Relaxed structures from a DFT study of N on O's site near the interface of amorphous HfO2 on amorphous InGaZn4O7

They can include metastable forms and reference structures, such as a clean host or a free molecule. Learned potentials proposed many of the starting structures, and made any amorphous part.

A periodic cell (Ga11Hf40In11NO156Zn44, charge +2, net moment 1 μB), relaxed in r2SCAN:
263
Lattice="11 0 0 0 11 0 0 0 26.5684" pbc="T T T"
O 3.002 6.572 0.629
O 0.094 7.245 0.567
In 1.418 2.584 0.811
Zn 2.338 8.384 0.818
O 9.52 9.477 0.924
Zn 10.843 10.912 0.902
Zn 7.586 6.678 1.133
O 1.677 10.098 1.053
O 6.535 8.4 1.222
O 6.23 5.306 1.326
Zn 5.973 1.791 1.372
O 1.345 4.548 1.389
O 5.285 10.914 1.441
Zn 3.303 0.171 1.481
In 7.698 10.343 1.637
Zn 4.584 6.254 1.895
O 10.867 1.599 2
N 5.521 8.008 2.045
O 7.84 1.379 2.163
Zn 10.194 7.991 2.209
O 2.658 1.809 2.347
O 8.928 4.072 2.738
O 8.553 7.137 2.73
Ga 9.289 2.303 2.764
O 5.543 3.015 2.768
Zn 6.961 4.278 2.789
Zn 5.089 9.504 3.031
Zn 1.61 5.289 3.095
O 3.569 5.657 3.516
Zn 1.042 1.814 3.658
In 3.766 3.166 3.658
O 0.221 6.488 3.701
O 7.045 10.066 3.687
O 10.341 9.171 3.929
In 9.102 5.712 4.138
O 4.083 10.65 4.088
O 1.806 3.571 4.296
Zn 5.898 0.495 4.475
O 10.008 1.849 4.501
O 2.341 8.321 4.507
O 7.13 4.907 4.668
Zn 8.223 8.873 4.691
Zn 10.217 10.934 4.733
Ga 0.508 7.962 4.759
Ga 3.513 6.838 4.974
O 1.351 0.298 5.072
O 4.975 2.137 5.157
Ga 2.8 10.018 5.192
Zn 6.353 3.421 5.525
O 5.109 7.458 5.6
O 8.326 7.24 5.678
Zn 1.05 4.657 5.805
O 10.079 4.962 5.871
Zn 9.59 3.061 6.083
Zn 6.574 6.199 6.106
O 8.93 10.356 6.104
O 2.437 6.01 6.298
O 6.056 10.877 6.412
Ga 1.224 1.349 6.632
O 0.205 7.938 6.572
O 7.806 2.421 6.721
Zn 5.378 9.016 6.757
Zn 4.705 1.296 6.859
O 0.538 3.017 6.861
O 5.387 4.588 6.912
O 3.323 9.475 6.904
Ga 7.749 0.509 6.963
In 9.504 6.597 7.338
O 2.87 1.111 7.42
Zn 10.303 9.569 7.413
Zn 3.738 5.228 7.626
O 0.062 0.373 7.673
Zn 1.947 7.652 7.689
O 7.681 5.545 7.977
O 6.354 8.34 8.33
In 6.631 3.678 8.431
O 5.259 2.058 8.55
Ga 2.69 10.475 8.491
Zn 0.658 3.896 8.68
O 10.77 5.615 8.71
O 9.432 8.402 8.743
O 7.734 0.287 8.765
O 1.398 9.18 8.822
O 2.62 4.153 8.926
O 3.455 6.924 8.856
Zn 3.325 2.366 9.256
Ga 0.248 0.949 9.432
Zn 4.659 8.365 9.464
In 6.775 6.475 9.612
O 4.213 10.262 9.604
Zn 5.757 0.585 9.686
O 2.051 0.803 9.842
O 10.696 2.629 9.789
In 7.73 9.364 9.797
O 5.352 4.929 10.016
Zn 8.3 1.379 10.433
O 7.392 3.149 10.409
In 10.954 8.98 10.374
O 10.11 10.919 10.388
In 3.297 5.537 10.496
Ga 10.333 5.934 10.451
O 6.088 8.023 10.848
O 8.479 6.144 10.861
O 0.599 7.127 11.037
O 6.939 0.002 11.11
O 4.109 2.1 11.059
Zn 5.596 3.383 11.364
O 8.967 8.891 11.498
In 3.33 10.999 11.548
Zn 8.456 4.292 11.634
O 10.453 4.569 11.706
Zn 10.798 2.645 11.76
O 1.581 9.81 11.915
O 2.307 4.606 12.102
O 3.735 6.938 12.072
Zn 2.087 7.978 12.174
O 9.103 1.634 12.294
Zn 9.409 10.663 12.26
Zn 2.766 2.675 12.413
Zn 8.326 7.402 12.536
Ga 5.192 7.978 12.577
O 4.731 9.765 12.577
O 1.034 1.831 12.969
Zn 6.392 10.804 12.959
Zn 0.572 5.46 13.077
O 5.149 4.03 13.161
O 6.575 7.046 13.401
O 3.72 0.954 13.468
O 8.191 4.123 13.55
Zn 3.493 5.112 13.643
Zn 1.042 10.885 13.696
O 6.553 1.636 13.786
O 1.4 7.13 13.761
Ga 8.284 2.292 13.869
O 9.575 6.667 13.853
O 10.215 9.987 13.879
Zn 6.489 5.109 13.952
Zn 10.751 8.134 14.325
O 7.176 9.604 14.289
O 2.963 3.216 14.408
O 10.938 4.27 14.624
Zn 4.088 10.276 14.603
Hf 4.818 2.246 14.685
O 4.536 8.222 14.703
O 2.188 9.742 14.865
Hf 1.141 2.698 14.986
O 9.327 1.535 15.184
Hf 9.277 5.258 15.307
O 3.109 5.771 15.442
Hf 2.589 7.729 15.391
Hf 8.759 10.328 15.386
Hf 6.528 7.857 15.518
O 0.983 0.87 15.622
O 7.262 5.9 15.593
O 4.77 0.697 16.02
O 5.108 3.782 16.043
O 0.657 7.94 16.139
O 8.486 8.338 16.099
O 8.19 3.761 16.213
O 7.545 0.467 16.554
O 10.261 9.99 16.644
O 1.84 3.313 16.814
Hf 1.32 10.27 16.86
O 5.382 6.573 17.002
O 5.891 9.106 17.017
Hf 3.385 4.646 17.119
O 9.798 6.006 17.093
Hf 8.737 2.079 17.214
O 2.912 8.775 17.161
Hf 6.597 4.723 17.349
Hf 10.124 8.001 17.46
Hf 5.844 0.073 17.663
O 1.953 0.667 18.113
O 10.25 3.503 18.066
Hf 4.474 7.939 18.161
O 10.153 1.021 18.293
O 7.25 2.878 18.328
O 2.964 6.238 18.33
Hf 0.914 2.284 18.502
O 4.889 4.287 18.497
O 0.39 9.332 18.64
O 7.686 5.858 18.74
O 8.765 8.659 18.9
O 7.473 0.282 19.019
O 4.7 9.893 18.966
O 5.092 1.502 19.216
O 2.308 3.8 19.218
Hf 9.584 5.11 19.154
O 0.215 6.745 19.241
Hf 9.337 10.606 19.555
O 5.588 7.381 19.814
Hf 1.816 5.679 20.048
Hf 4.178 3.233 20.066
Hf 7.644 7.603 20.192
Hf 7.193 1.996 20.305
O 8.624 3.647 20.394
Hf 1.071 8.824 20.4
O 0.615 1.993 20.509
Hf 4.36 10.981 20.57
O 10.93 4.658 20.745
O 2.691 7.552 20.67
O 2.401 10.315 20.703
O 8.965 1.13 20.839
O 8.97 6.376 20.923
O 10.85 10.364 21.04
O 5.88 3.433 21.107
O 3.335 1.69 21.185
O 3.537 4.985 21.217
O 8.349 9.494 21.268
O 6.165 0.514 21.443
Hf 9.999 2.746 21.537
Hf 4.679 7.338 21.656
O 4.782 9.396 21.82
Hf 1.578 0.79 21.886
O 10.94 7.95 22.03
O 6.75 7.869 22.095
O 1.369 5.899 22.34
Hf 10.189 5.891 22.441
Hf 6.702 9.926 22.553
O 7.806 2.51 22.695
O 5.653 5.891 22.763
O 1.657 3.108 22.88
Hf 9.944 9.884 22.872
O 10.801 1.151 22.987
Hf 6.492 4.061 22.964
Hf 2.842 4.582 23.101
O 1.35 9.747 23.092
O 10.25 3.938 23.206
O 8.231 5.472 23.434
O 3.562 7.492 23.366
Hf 1.524 7.698 23.437
O 8.264 10.88 23.509
O 4.56 3.505 23.625
O 2.454 0.879 23.803
O 8.859 8.269 23.792
Hf 7.12 7.081 24.094
O 5.594 0.707 24.312
O 6.101 8.929 24.426
Hf 0.383 2.544 24.489
O 10.957 6.745 24.496
Hf 7.706 1.464 24.596
O 2.483 5.731 24.79
Hf 3.963 1.976 24.867
Zn 9.017 4.179 24.899
O 10.637 9.825 24.898
O 7.075 3.535 24.953
Hf 1.699 10.479 25.081
O 9.427 2.147 25.151
O 2.005 8.419 25.297
O 5.652 6.17 25.351
Hf 3.97 7.182 25.375
O 2.273 3.049 25.488
O 10.86 4.206 25.743
Hf 9.845 8.133 25.664
O 8.227 6.979 25.916
Hf 5.447 10.296 25.868
O 3.533 0.22 25.963
O 0.698 1.034 26.003
O 7.285 0.128 26.236
Zn 5.862 4.353 26.254
Hf 1.082 5.679 26.304
O 4.976 2.62 26.474
O 4.269 8.771 26.466

A periodic cell (Ga11Hf40In11NO156Zn44, charge +2, net moment 1 μB), relaxed in r2SCAN:
263
Lattice="11 0 0 0 11 0 0 0 26.5684" pbc="T T T"
O 4.293 8.744 0.525
O 2.966 6.586 0.638
O 0.165 7.28 0.602
In 1.474 2.469 0.87
Zn 2.038 8.299 0.92
O 6.487 8.553 0.943
O 9.503 9.462 0.892
Zn 10.903 10.86 0.965
Zn 7.503 6.791 1.122
O 6.197 5.39 1.3
O 1.703 10.084 1.293
Zn 5.888 1.81 1.428
O 1.37 4.473 1.397
N 5.197 8.186 1.503
O 5.294 10.987 1.454
In 7.655 10.339 1.68
Zn 4.497 6.159 1.844
O 10.818 1.575 2.005
Zn 3.37 10.922 1.979
Zn 10.137 7.974 2.227
O 7.734 1.327 2.383
O 2.647 1.735 2.46
O 5.355 3.214 2.562
O 8.88 4.041 2.696
Zn 6.919 4.272 2.717
O 8.468 7.155 2.734
Ga 9.251 2.271 2.801
Zn 1.51 5.258 3.099
Zn 5.276 8.825 3.416
O 3.492 5.664 3.487
Zn 0.993 1.823 3.683
In 3.705 3.202 3.679
O 0.127 6.492 3.656
O 6.977 9.827 3.664
O 10.273 9.157 3.939
O 4.067 10.371 3.88
In 9.043 5.673 4.109
Zn 5.82 0.369 4.289
O 1.734 3.591 4.303
O 10.007 1.846 4.523
O 2.229 8.302 4.506
O 7.059 4.881 4.587
Zn 8.285 8.844 4.733
Ga 0.424 7.932 4.773
Zn 10.232 10.929 4.762
Ga 3.39 6.839 4.942
O 4.992 2.08 5.021
O 1.351 0.288 5.063
Ga 2.777 9.994 5.129
O 5.072 7.642 5.15
Zn 6.347 3.386 5.513
O 8.218 7.179 5.685
Zn 1.013 4.647 5.819
O 10.037 4.952 5.854
Zn 6.462 6.241 5.916
Zn 9.579 3.046 6.111
O 8.928 10.322 6.098
O 2.421 5.985 6.305
O 6.057 10.863 6.27
Ga 1.224 1.356 6.623
O 0.094 7.868 6.572
O 7.784 2.402 6.692
Zn 5.374 9.024 6.685
Zn 4.691 1.246 6.757
O 3.42 9.578 6.816
Ga 7.718 0.485 6.904
O 0.516 3.019 6.881
O 5.441 4.72 6.86
In 9.448 6.554 7.328
O 2.871 1.136 7.405
Zn 10.308 9.549 7.441
O 0.046 0.374 7.648
Zn 3.752 5.219 7.629
Zn 1.619 7.335 7.931
O 7.846 5.386 8.118
O 6.284 8.204 8.197
In 6.659 3.636 8.406
Ga 2.679 10.415 8.423
O 5.262 2.044 8.453
O 7.667 0.233 8.71
Zn 0.701 3.933 8.679
O 10.991 5.781 8.673
O 9.397 8.383 8.756
O 1.347 9.134 8.752
O 2.658 4.124 8.913
O 3.368 6.871 8.875
Zn 3.329 2.314 9.194
Ga 0.248 0.973 9.399
Zn 4.623 8.305 9.354
Zn 5.741 0.548 9.596
In 6.801 6.432 9.572
O 4.204 10.213 9.553
O 2.043 0.736 9.798
O 10.746 2.666 9.774
In 7.712 9.337 9.784
O 5.369 4.904 9.997
Zn 8.27 1.348 10.423
O 7.397 3.123 10.418
Ga 10.368 5.976 10.423
In 10.957 9.03 10.394
O 10.083 10.962 10.355
In 3.331 5.484 10.512
O 6.096 8.026 10.751
O 8.518 6.172 10.856
O 4.096 2.086 11.015
O 6.904 0 11.077
O 0.594 7.178 11.064
Zn 5.604 3.346 11.351
O 8.965 8.927 11.505
In 3.345 10.982 11.501
Zn 8.476 4.305 11.599
Zn 10.809 2.664 11.741
O 10.478 4.598 11.672
O 1.587 9.812 11.914
O 2.31 4.596 12.12
O 3.756 6.923 12.069
Zn 2.112 7.974 12.177
O 9.112 1.652 12.28
Zn 9.413 10.692 12.254
Zn 2.776 2.658 12.405
Zn 8.361 7.41 12.53
Ga 5.227 7.973 12.476
O 4.728 9.74 12.561
Zn 6.381 10.812 12.932
O 1.029 1.847 12.969
O 5.158 4.027 13.15
Zn 0.574 5.477 13.077
O 3.74 0.95 13.436
O 6.577 7.07 13.367
O 8.211 4.154 13.534
Zn 3.506 5.11 13.646
Zn 1.058 10.899 13.691
O 6.565 1.643 13.773
Ga 8.289 2.322 13.84
O 1.411 7.148 13.776
Zn 6.505 5.126 13.919
O 9.583 6.699 13.877
O 10.22 10.012 13.873
Zn 10.774 8.167 14.319
O 7.153 9.622 14.287
O 2.967 3.205 14.418
O 10.936 4.3 14.637
Zn 4.089 10.272 14.587
Hf 4.826 2.243 14.675
O 4.522 8.239 14.756
O 2.187 9.756 14.884
Hf 1.136 2.715 14.981
O 9.32 1.564 15.167
Hf 9.286 5.3 15.335
O 3.111 5.778 15.438
Hf 2.589 7.742 15.419
Hf 8.743 10.361 15.357
Hf 6.498 7.876 15.505
O 0.982 0.887 15.617
O 7.255 5.927 15.578
O 4.776 0.694 16.009
O 5.104 3.777 16.033
O 8.47 8.377 16.101
O 8.201 3.801 16.223
O 0.645 7.988 16.163
O 7.545 0.488 16.547
O 10.238 10.044 16.628
O 1.823 3.334 16.823
Hf 1.308 10.294 16.865
O 5.376 6.567 17.025
O 5.891 9.103 17.028
Hf 3.392 4.635 17.096
O 9.818 6.058 17.135
Hf 8.743 2.1 17.189
O 2.9 8.779 17.203
Hf 6.589 4.736 17.35
Hf 10.069 8.074 17.437
Hf 5.849 0.068 17.652
O 1.935 0.706 18.105
O 10.243 3.537 18.072
Hf 4.468 7.932 18.191
O 10.136 1.059 18.308
O 7.238 2.846 18.307
O 2.965 6.218 18.316
Hf 0.903 2.318 18.518
O 4.878 4.263 18.497
O 7.67 5.798 18.735
O 0.303 9.414 18.659
O 8.743 8.662 18.936
O 7.47 0.249 19.019
O 4.707 9.889 18.96
O 5.08 1.498 19.217
Hf 9.538 5.116 19.173
O 2.3 3.791 19.255
O 0.302 6.875 19.391
Hf 9.355 10.615 19.548
O 5.641 7.447 19.858
Hf 4.175 3.228 20.077
Hf 1.87 5.692 20.057
Hf 7.186 1.981 20.263
Hf 7.654 7.719 20.326
O 8.614 3.636 20.386
Hf 1.027 8.747 20.375
O 0.6 1.998 20.537
Hf 4.313 10.97 20.539
O 2.76 7.59 20.599
O 2.361 10.295 20.574
O 8.949 1.11 20.846
O 10.923 4.678 20.752
O 8.966 6.409 20.933
O 5.888 3.397 21.11
O 10.847 10.33 21.073
O 3.299 1.665 21.189
O 3.593 5.048 21.182
O 8.33 9.508 21.322
O 6.145 0.503 21.417
Hf 9.965 2.724 21.566
Hf 4.665 7.394 21.668
Hf 1.55 0.701 21.823
O 4.674 9.457 21.899
O 10.895 7.995 22.143
O 6.672 8.005 22.238
O 1.401 5.997 22.337
Hf 10.247 5.869 22.404
O 7.856 2.514 22.707
O 5.698 5.888 22.7
Hf 6.53 10.078 22.708
Hf 6.554 4.064 22.941
Hf 9.842 9.893 22.859
O 10.818 1.156 22.968
O 1.778 3.353 23.037
O 1.6 9.742 23.047
Hf 3.016 4.769 23.135
O 10.282 3.933 23.2
O 8.259 5.514 23.412
O 3.533 7.314 23.369
Hf 1.501 7.744 23.514
O 4.638 3.494 23.628
O 8.238 10.912 23.55
O 2.33 1.025 23.783
O 8.719 8.355 23.919
Hf 7.08 7.042 24.114
O 5.675 0.512 24.222
Hf 0.512 2.525 24.473
O 10.985 6.753 24.578
Hf 7.748 1.516 24.667
O 5.699 8.711 24.68
Hf 3.984 1.946 24.812
O 10.774 9.658 24.784
O 7.173 3.591 24.948
Zn 9.105 4.187 24.891
O 2.55 5.745 24.895
Hf 1.769 10.508 25.019
O 9.502 2.121 25.128
O 5.579 6.076 25.317
O 2.254 8.508 25.343
Hf 4.02 7.267 25.437
O 2.392 2.943 25.622
O 10.948 4.156 25.716
Hf 9.803 8.115 25.687
O 3.601 0.082 25.807
O 8.241 6.865 25.919
O 0.724 0.961 26.012
Hf 5.481 10.302 26.015
O 7.306 0.177 26.265
O 5.164 2.502 26.312
Zn 5.896 4.327 26.253
Hf 1.119 5.633 26.339

A periodic cell (Ga11Hf40In11NO156Zn44, charge +1), relaxed in r2SCAN:
263
Lattice="11 0 0 0 11 0 0 0 26.5684" pbc="T T T"
O 4.36 8.588 0.335
O 0.061 7.181 0.578
In 1.471 2.476 0.844
O 2.986 6.507 0.751
O 9.688 9.491 0.842
Zn 2.439 8.377 0.998
O 6.758 8.959 0.975
Zn 0.083 10.822 1.006
Zn 7.332 7.097 1.133
O 6.155 5.548 1.33
O 1.259 4.439 1.447
Zn 5.889 1.784 1.453
O 1.754 9.995 1.554
In 7.981 10.52 1.598
O 5.163 10.96 1.597
O 10.835 1.569 2.015
Zn 4.493 6.131 2.148
Zn 10.154 7.942 2.168
Zn 3.301 10.984 2.174
O 7.793 1.475 2.268
O 2.611 1.812 2.466
O 5.402 3.232 2.612
O 8.913 4.141 2.644
Zn 5.573 9.112 2.611
Zn 6.929 4.363 2.682
Ga 9.29 2.375 2.763
O 8.431 7.259 2.788
Zn 1.37 5.117 3.184
O 3.319 5.365 3.568
N 4.787 7.655 3.587
O 7.116 10.042 3.605
Zn 0.971 1.768 3.702
In 3.694 3.188 3.703
O 0.088 6.498 3.666
O 10.211 9.18 3.897
O 3.95 10.638 4.047
In 9.056 5.699 4.106
Zn 5.77 0.28 4.338
O 1.67 3.469 4.426
Zn 8.189 8.68 4.438
O 9.923 1.876 4.509
O 2.12 8.344 4.523
O 7.129 4.848 4.614
Ga 3.357 6.892 4.696
Zn 10.082 10.942 4.716
Ga 0.336 7.975 4.76
O 4.994 2.091 5.042
O 1.223 0.251 5.091
O 5.188 7.474 5.225
Ga 2.711 9.995 5.158
Zn 6.351 3.359 5.449
O 8.28 7.193 5.669
Zn 1.038 4.642 5.88
O 10.059 4.955 5.863
Zn 6.585 6.134 6.045
Zn 9.552 3.063 6.101
O 8.888 10.376 6.128
O 2.434 6.079 6.222
O 5.998 10.855 6.34
Ga 1.158 1.328 6.626
O 0.099 7.928 6.582
Zn 5.369 8.997 6.627
Zn 4.655 1.284 6.749
O 7.752 2.416 6.731
O 5.382 4.626 6.845
Ga 7.674 0.493 6.925
O 0.469 2.988 6.927
O 3.313 9.392 6.852
In 9.483 6.565 7.326
O 2.837 1.054 7.352
Zn 10.196 9.572 7.393
Zn 3.711 5.255 7.545
Zn 1.95 7.667 7.584
O 0.058 0.325 7.711
O 7.699 5.475 7.973
O 6.263 8.224 8.183
In 6.6 3.647 8.386
Ga 2.677 10.447 8.45
O 5.21 2.042 8.47
O 7.652 0.249 8.737
Zn 0.642 3.888 8.712
O 10.753 5.607 8.722
O 3.434 6.886 8.802
O 9.374 8.388 8.755
O 1.424 9.129 8.82
O 2.616 4.142 8.878
Zn 3.314 2.353 9.219
Ga 0.248 0.942 9.444
Zn 4.625 8.336 9.362
Zn 5.736 0.569 9.617
In 6.767 6.45 9.554
O 4.207 10.239 9.563
O 2.06 0.79 9.812
O 10.695 2.617 9.821
In 7.702 9.352 9.804
O 5.348 4.913 9.99
In 10.939 8.97 10.336
Zn 8.266 1.357 10.437
O 7.371 3.127 10.388
O 10.089 10.91 10.379
In 3.292 5.525 10.457
Ga 10.307 5.933 10.457
O 6.11 8.047 10.748
O 8.45 6.132 10.857
O 4.094 2.102 11.034
O 6.898 0.008 11.095
O 0.551 7.136 11.07
Zn 5.582 3.38 11.353
O 8.952 8.891 11.504
In 3.342 10.985 11.521
Zn 8.432 4.278 11.619
O 10.438 4.572 11.717
Zn 10.777 2.646 11.782
O 3.736 7 11.949
O 1.58 9.826 11.914
O 2.324 4.618 12.1
Zn 2.078 7.986 12.169
O 9.086 1.622 12.296
Zn 9.426 10.653 12.258
Zn 2.758 2.666 12.401
Zn 8.339 7.388 12.539
Ga 5.214 7.974 12.48
O 4.738 9.746 12.564
O 1.027 1.837 12.972
Zn 6.386 10.81 12.952
Zn 0.556 5.476 13.084
O 5.144 4.029 13.156
O 6.557 7.05 13.361
O 3.732 0.935 13.45
O 8.186 4.127 13.543
Zn 3.474 5.065 13.679
Zn 1.061 10.879 13.698
O 6.553 1.634 13.797
O 1.424 7.132 13.771
Ga 8.281 2.3 13.872
Zn 6.487 5.109 13.949
O 9.585 6.673 13.868
O 10.222 9.985 13.879
Zn 10.772 8.139 14.336
O 7.164 9.605 14.286
O 2.95 3.187 14.403
O 10.929 4.282 14.639
Zn 4.09 10.258 14.599
Hf 4.813 2.229 14.694
O 4.525 8.215 14.733
O 2.194 9.731 14.886
Hf 1.124 2.696 14.996
O 9.335 1.548 15.18
Hf 9.281 5.28 15.346
Hf 2.597 7.722 15.43
Hf 8.753 10.337 15.371
O 3.103 5.755 15.46
Hf 6.503 7.863 15.514
O 0.989 0.857 15.606
O 7.257 5.911 15.582
O 4.775 0.681 16.021
O 5.091 3.764 16.042
O 8.482 8.352 16.096
O 8.201 3.774 16.225
O 0.654 7.956 16.162
O 7.553 0.471 16.552
O 10.252 10.015 16.631
O 1.83 3.314 16.818
Hf 1.317 10.275 16.875
O 5.385 6.56 17.028
O 5.893 9.097 17.018
Hf 3.386 4.629 17.148
O 9.822 6.037 17.131
Hf 8.746 2.081 17.221
O 2.913 8.767 17.204
Hf 6.6 4.713 17.372
Hf 10.088 8.044 17.46
Hf 5.862 0.064 17.672
O 1.943 0.698 18.092
O 10.254 3.524 18.072
Hf 4.484 7.915 18.207
O 10.151 1.041 18.314
O 7.245 2.837 18.326
O 2.986 6.223 18.347
Hf 0.909 2.305 18.527
O 4.894 4.252 18.513
O 7.686 5.771 18.736
O 0.314 9.391 18.663
O 8.737 8.644 18.917
O 7.491 0.252 19.027
O 4.737 9.873 18.971
O 5.101 1.482 19.225
O 2.321 3.796 19.234
Hf 9.557 5.104 19.198
O 0.302 6.844 19.363
Hf 9.367 10.586 19.568
O 5.647 7.432 19.868
Hf 4.192 3.223 20.107
Hf 1.855 5.667 20.108
Hf 7.202 1.961 20.314
Hf 7.666 7.716 20.348
O 8.644 3.611 20.385
Hf 1.061 8.746 20.389
O 0.624 1.991 20.533
O 2.385 10.297 20.547
O 2.758 7.56 20.645
Hf 4.34 10.959 20.552
O 10.942 4.67 20.765
O 8.974 1.089 20.869
O 8.969 6.393 20.961
O 5.902 3.389 21.131
O 10.886 10.329 21.077
O 3.318 1.656 21.181
O 3.587 4.999 21.218
O 8.389 9.479 21.287
O 6.15 0.492 21.452
Hf 9.997 2.716 21.579
Hf 4.682 7.373 21.695
Hf 1.576 0.692 21.831
O 4.659 9.443 21.918
O 10.954 7.978 22.106
O 6.685 8.024 22.231
O 1.414 5.946 22.36
Hf 10.237 5.874 22.471
O 7.857 2.511 22.703
O 5.759 5.875 22.659
Hf 9.832 9.859 22.837
Hf 6.469 10.074 22.813
O 10.845 1.139 22.965
O 1.756 3.295 22.997
Hf 6.549 4.048 22.991
O 1.709 9.701 23.012
O 10.295 3.917 23.21
Hf 2.993 4.704 23.179
O 3.569 7.268 23.401
O 8.282 5.472 23.471
Hf 1.539 7.716 23.504
O 8.233 10.858 23.585
O 4.635 3.462 23.656
O 2.379 1.003 23.773
O 8.814 8.262 23.827
Hf 7.112 7.056 24.113
O 5.683 0.529 24.25
Hf 0.537 2.49 24.48
O 10.986 6.707 24.529
O 5.881 8.786 24.615
Hf 7.761 1.498 24.686
O 10.809 9.632 24.71
Hf 4.051 1.875 24.872
Zn 9.125 4.141 24.913
O 2.546 5.684 24.944
O 7.171 3.556 24.998
Hf 1.828 10.457 24.97
O 9.536 2.085 25.131
O 5.619 6.065 25.279
O 2.188 8.437 25.355
Hf 4.006 7.182 25.507
O 2.394 2.904 25.598
O 10.976 4.125 25.722
Hf 9.852 8.091 25.658
O 3.629 0.01 25.817
O 8.2 6.988 25.945
O 0.793 0.886 26.026
Hf 5.515 10.151 26.16
O 7.247 0.352 26.326
Zn 5.896 4.368 26.31
O 5.105 2.568 26.4
Hf 1.113 5.626 26.402
